Cd₅HgS₅Se in No. 8
functional: PBEsol
E_form: -0.53 eV per atom

Ti5Pb4 in I4/mmm
functional: MACE-MPA-0 (machine-learned potential)
E_form: 0.09 eV per atom

Pb₂AlNbO₆ in No. 225
functional: HSE06
E_form: -2.22 eV per atom

NbV2Sn in Ama2
functional: MS1
remark: doubtful: it includes the strain energy of another functional's geometry
E_form: -0.16 eV per atom

La₅Pb₂O₁₂ in No. 12
functional: SevenNet-0 (machine-learned potential)
E_form: -2.60 eV per atom

Ca₂LuCo₇P₃ in No. 119
functional: MACE-MPA-0 (machine-learned potential)
E_form: -0.48 eV per atom

Mg₃In₂Sn₃ in No. 71
functional: r2SCAN
E_form: -0.05 eV per atom

W₄NiRhAl₆ in No. 164
functional: r2SCAN
E_form: -0.35 eV per atom